Relaxed structures from a DFT study of In on Ga's site in Ga7AlAs8 (F-43m)

They can include metastable forms and reference structures, such as a clean host or a free molecule. Learned potentials proposed many of the starting structures, and made any amorphous part.

A periodic cell (Al4As32Ga27In), relaxed in r2SCAN:
64
Lattice="0 11.3396 0 -11.3396 0 0 0 0 11.3396" pbc="T T T"
Al -0.007 5.662 0.003
Ga -2.858 8.482 0.001
Al -5.678 11.334 0.003
As -7.088 1.418 1.416
As -9.921 4.251 1.416
As -4.264 4.265 1.418
As -7.076 7.075 1.417
As -1.418 7.087 1.416
As -4.254 9.922 1.415
As -1.499 1.493 1.492
As -9.846 9.84 1.493
Ga -5.671 2.836 2.833
Ga -8.505 5.667 2.833
Ga -2.838 5.676 2.835
Ga -5.664 8.501 2.834
Ga -8.484 0.002 2.856
Ga -11.338 2.856 2.855
Ga -0.004 8.481 2.856
Ga -2.859 11.336 2.854
As -7.088 4.252 4.249
As -1.42 9.921 4.25
As -9.932 1.408 4.256
As -4.269 1.416 4.263
As -1.422 4.264 4.26
As -9.923 7.071 4.264
As -4.263 7.078 4.258
As -7.075 9.917 4.259
Ga -8.506 2.833 5.659
Ga -2.837 2.834 5.666
Al -5.677 5.662 5.674
Ga -0.002 5.668 5.669
Ga -8.506 8.503 5.666
Ga -2.84 8.501 5.66
Ga -5.673 11.338 5.669
Al -0.006 11.333 5.673
As -7.076 1.424 7.072
As -1.418 1.419 7.083
As -4.252 4.25 7.083
As -9.916 4.264 7.072
As -7.089 7.089 7.082
As -1.423 7.076 7.073
As -9.921 9.922 7.084
As -4.263 9.917 7.073
Ga -2.859 0.003 8.479
Ga -5.664 2.833 8.502
Ga -0.002 2.861 8.475
Ga -8.507 5.677 8.501
Ga -2.839 5.668 8.501
Ga -11.337 8.479 8.479
Ga -5.672 8.501 8.5
Ga -8.479 11.338 8.475
As -9.838 1.502 9.833
As -1.496 9.843 9.843
As -4.262 1.407 9.927
As -7.078 4.264 9.911
As -1.42 4.253 9.918
As -9.932 7.077 9.928
As -4.266 7.073 9.92
As -7.087 9.92 9.917
In -11.332 0.006 11.332
Ga -8.479 2.86 11.336
Ga -2.862 2.857 11.332
Ga -5.673 5.667 11.335
Ga -8.483 8.479 11.331

A periodic cell (Al4As32Ga27In), relaxed in r2SCAN:
64
Lattice="0 11.3396 0 -11.3396 0 0 0 0 11.3396" pbc="T T T"
Al -5.675 11.335 0.002
As -1.492 1.343 1.339
As -9.82 4.345 1.322
As -7.083 1.42 1.416
As -4.247 4.253 1.415
As -7.07 7.104 1.408
As -1.415 7.09 1.417
As -9.918 9.923 1.415
As -4.258 9.914 1.408
In -11.32 2.848 2.82
Ga -5.665 2.837 2.831
Ga -8.472 5.7 2.834
Ga -2.857 5.7 2.836
Ga -11.335 8.505 2.832
Ga -5.66 8.507 2.829
Ga -8.479 11.322 2.834
Ga -2.854 11.32 2.833
As -7.084 4.253 4.248
As -1.415 9.922 4.245
As -9.852 1.332 4.334
As -4.253 1.414 4.253
As -1.491 4.328 4.324
As -9.922 7.086 4.255
As -4.271 7.094 4.26
As -7.07 9.911 4.25
Ga -8.48 2.834 5.684
Ga -2.854 2.833 5.688
Al -5.675 5.666 5.673
Ga -0.002 5.694 5.694
Ga -8.501 8.507 5.667
Ga -2.835 8.508 5.662
Ga -5.666 11.337 5.671
Al -0.007 11.313 5.693
As -7.071 1.418 7.097
As -1.414 1.421 7.084
As -9.918 4.254 7.084
As -4.257 4.259 7.094
As -7.085 7.09 7.083
As -1.419 7.107 7.098
As -9.913 9.916 7.093
As -4.247 9.921 7.087
Ga -8.5 0.001 8.502
Ga -2.833 0.005 8.5
Ga -11.336 2.837 8.501
Ga -5.659 2.839 8.501
Ga -8.503 5.677 8.5
Ga -2.832 5.673 8.503
Ga -11.326 8.506 8.502
Ga -5.668 8.505 8.5
As -9.923 1.415 9.92
As -4.27 1.406 9.913
As -7.07 4.259 9.903
As -1.416 4.253 9.918
As -9.923 7.091 9.916
As -4.252 7.089 9.921
As -7.083 9.923 9.917
As -1.418 9.91 9.902
Ga -8.472 2.833 11.306
Ga -2.858 2.833 11.306
Ga -5.665 5.671 11.336
Al -0.004 5.689 11.319
Ga -8.503 8.507 11.33
Ga -2.831 8.505 11.336
Ga -0.001 11.315 11.314

A periodic cell (Al8As64Ga55In), relaxed in r2SCAN:
128
Lattice="-11.3396 0 11.3396 0 11.3396 11.3396 -11.3396 11.3396 0" pbc="T T T"
Ga -5.67 5.67 0
As -1.493 1.339 1.34
As -4.255 4.251 1.419
As -7.088 7.086 1.416
As -9.924 9.919 1.42
Ga -2.859 5.696 2.836
As -4.255 1.418 4.251
As -7.088 4.256 4.255
As -1.497 4.33 4.331
As -9.921 7.087 4.255
As -4.267 7.099 4.257
As -12.756 9.924 4.25
As -7.074 9.908 4.253
As -9.843 12.678 4.33
Ga -5.671 -0.001 5.67
Ga -2.861 2.837 5.696
Ga -11.34 5.67 5.67
Al -5.672 5.671 5.67
Ga 0 5.693 5.693
Ga -14.174 8.505 5.667
Ga -8.504 8.503 5.674
Al -11.339 11.319 5.69
Ga -5.668 11.337 5.671
As -7.088 1.416 7.087
As -9.92 4.254 7.087
As -4.267 4.258 7.099
As -12.758 7.087 7.087
As -7.085 7.085 7.085
As -1.42 7.1 7.099
As -15.591 9.922 7.088
As -9.923 9.913 7.097
As -4.253 9.921 7.089
As -12.755 12.757 7.085
As -7.074 12.755 7.1
As -9.923 15.591 7.091
Ga -8.504 5.674 8.503
Ga -2.836 5.669 8.507
Ga -17.012 8.505 8.505
Ga -11.339 8.505 8.504
Ga -5.674 8.504 8.505
Ga -14.175 11.343 8.505
Ga -8.504 11.336 8.505
Ga -17.006 14.171 8.503
Ga -11.343 14.173 8.509
As -9.924 1.419 9.92
As -12.756 4.252 9.923
As -7.074 4.254 9.908
As -15.592 7.088 9.922
As -9.924 7.097 9.913
As -4.255 7.087 9.923
As -18.426 9.925 9.923
As -12.759 9.922 9.922
As -7.087 9.924 9.923
As -1.42 9.908 9.908
As -15.594 12.755 9.925
As -9.921 12.755 9.923
As -4.268 12.753 9.911
As -12.758 15.595 9.924
As -7.088 15.593 9.923
As -9.924 18.425 9.925
Al -11.339 5.689 11.319
Ga -5.669 5.67 11.338
Ga -14.175 8.505 11.343
Ga -8.504 8.506 11.335
Ga -2.837 8.502 11.34
Al -17.009 11.34 11.34
Ga -11.34 11.338 11.339
Al -5.673 11.338 11.337
Ga -0.001 11.314 11.315
Ga -19.819 14.174 11.317
Ga -14.174 14.174 11.337
Ga -8.505 14.175 11.342
Ga -2.858 14.172 11.315
Al -11.34 17.009 11.339
As -9.841 4.332 12.677
As -12.754 7.087 12.756
As -7.075 7.1 12.755
As -15.593 9.925 12.756
As -9.92 9.923 12.755
As -4.268 9.91 12.752
As -18.422 12.757 12.756
As -12.756 12.756 12.757
As -7.086 12.754 12.753
As -15.59 15.594 12.755
As -9.924 15.594 12.755
As -12.757 18.425 12.753
In -11.336 2.836 14.174
Ga -17.006 8.504 14.17
Ga -11.342 8.508 14.174
Ga -19.819 11.317 14.174
Ga -14.175 11.338 14.174
Ga -8.505 11.343 14.175
Ga -2.861 11.314 14.171
Ga -17.007 14.175 14.174
Ga -11.337 14.174 14.174
Ga -5.677 14.174 14.175
Ga -19.82 17.031 14.175
Ga -14.174 17.012 14.175
Ga -8.506 17.007 14.174
Ga -17.007 19.844 14.177
Ga -11.343 19.84 14.176
As -9.924 7.09 15.591
As -12.758 9.925 15.594
As -7.089 9.923 15.592
As -15.592 12.755 15.594
As -9.925 12.756 15.594
As -18.424 15.592 15.592
As -12.757 15.592 15.592
As -15.593 18.425 15.595
Ga -14.175 8.508 17.008
Ga -8.505 8.505 17.012
Al -11.34 11.339 17.009
Ga -19.82 14.175 17.031
Ga -14.175 14.175 17.012
Ga -8.504 14.174 17.007
Al -17.009 17.009 17.009
As -9.923 9.925 18.425
As -12.756 12.755 18.424
As -15.593 15.594 18.425
As -18.424 18.426 18.424
Ga -14.176 11.341 19.841
Ga -8.505 11.337 19.844
Ga -17.007 14.178 19.844
Ga -11.342 14.175 19.841
Ga -19.843 17.013 19.845
Ga -14.175 17.007 19.844
Ga -22.673 19.844 19.843
Ga -19.844 19.844 22.676

A periodic cell (Al4As32Ga27In), relaxed in HSE06:
64
Lattice="0 11.3396 0 -11.3396 0 0 0 0 11.3396" pbc="T T T"
Ga -5.666 5.67 -0.001
Al -5.673 11.334 0
As -1.483 1.352 1.348
As -9.837 4.336 1.332
As -7.083 1.416 1.412
As -4.246 4.253 1.415
As -7.071 7.104 1.412
As -1.415 7.086 1.414
As -9.918 9.925 1.414
As -4.259 9.914 1.411
In -11.321 2.844 2.824
Ga -5.668 2.837 2.829
Ga -8.475 5.695 2.831
Ga -2.856 5.696 2.838
Ga -11.336 8.507 2.829
Ga -5.661 8.506 2.832
Ga -8.481 11.324 2.836
Ga -2.85 11.322 2.832
As -4.25 1.42 4.248
As -9.921 7.087 4.248
As -7.072 9.912 4.25
As -1.413 9.924 4.249
As -9.857 1.34 4.328
As -7.083 4.254 4.251
As -1.483 4.321 4.317
As -4.269 7.094 4.26
Ga -5.666 0.002 5.666
Ga -8.482 2.832 5.683
Ga -2.851 2.837 5.686
Al -5.674 5.667 5.673
Ga -0.001 5.691 5.687
Ga -8.501 8.505 5.666
Ga -2.834 8.507 5.663
Al -0.004 11.318 5.691
As -7.072 1.418 7.094
As -1.415 1.419 7.084
As -9.919 4.254 7.082
As -4.259 4.258 7.093
As -7.084 7.089 7.085
As -1.415 7.101 7.093
As -9.918 9.914 7.092
As -4.25 9.925 7.082
Ga -8.503 0.003 8.5
Ga -2.834 0.004 8.502
Ga -11.335 2.837 8.501
Ga -5.661 2.837 8.5
Ga -8.503 5.674 8.502
Ga -2.83 5.671 8.502
Ga -11.331 8.506 8.501
Ga -5.666 8.507 8.503
As -9.92 1.419 9.923
As -4.269 1.409 9.913
As -7.069 4.257 9.904
As -1.414 4.252 9.921
As -9.924 7.094 9.913
As -4.25 7.085 9.921
As -7.087 9.925 9.918
As -1.415 9.913 9.906
Ga -8.475 2.838 11.313
Ga -2.855 2.829 11.311
Al -0.001 5.688 11.318
Ga -8.504 8.505 11.332
Ga -2.831 8.505 11.336
Ga -0.001 11.32 11.317

A periodic cell (Al4As32Ga27In), relaxed in DD-RSH-CAM:
64
Lattice="0 11.3396 0 -11.3396 0 0 0 0 11.3396" pbc="T T T"
Ga -5.666 5.669 0
Al -5.674 11.333 0.001
As -1.482 1.353 1.349
As -9.839 4.339 1.329
As -7.081 1.415 1.41
As -4.245 4.253 1.415
As -7.071 7.103 1.411
As -1.412 7.085 1.412
As -9.918 9.926 1.414
As -4.26 9.917 1.408
In -11.319 2.845 2.823
Ga -5.667 2.837 2.829
Ga -8.476 5.696 2.832
Ga -2.855 5.696 2.837
Ga -11.335 8.506 2.829
Ga -5.661 8.506 2.831
Ga -8.482 11.324 2.836
Ga -2.85 11.323 2.833
As -4.251 1.419 4.249
As -9.921 7.086 4.249
As -7.072 9.913 4.249
As -9.863 1.337 4.33
As -7.081 4.256 4.252
As -1.482 4.319 4.316
As -4.272 7.09 4.263
As -1.411 9.926 4.25
Ga -5.667 0.001 5.666
Ga -8.483 2.832 5.683
Ga -2.851 2.836 5.684
Al -5.675 5.666 5.674
Ga 0 5.69 5.687
Ga -8.502 8.505 5.665
Ga -2.834 8.507 5.664
Al -0.006 11.316 5.692
As -7.072 1.419 7.094
As -1.412 1.418 7.082
As -9.919 4.254 7.082
As -4.26 4.261 7.09
As -7.082 7.087 7.082
As -1.415 7.102 7.093
As -9.919 9.917 7.089
As -4.249 9.925 7.082
Ga -8.503 0.004 8.5
Ga -2.834 0.004 8.502
Ga -11.334 2.837 8.502
Ga -5.661 2.837 8.5
Ga -8.504 5.674 8.502
Ga -2.83 5.672 8.502
Ga -11.331 8.506 8.501
Ga -5.665 8.506 8.503
As -9.92 1.418 9.923
As -4.272 1.406 9.917
As -7.07 4.258 9.904
As -1.412 4.255 9.922
As -9.927 7.09 9.917
As -4.25 7.085 9.921
As -7.084 9.927 9.92
As -1.415 9.913 9.906
Ga -8.476 2.837 11.311
Ga -2.855 2.83 11.312
Al -0.003 5.687 11.319
Ga -8.504 8.506 11.333
Ga -2.831 8.505 11.335
Ga -0.001 11.32 11.318
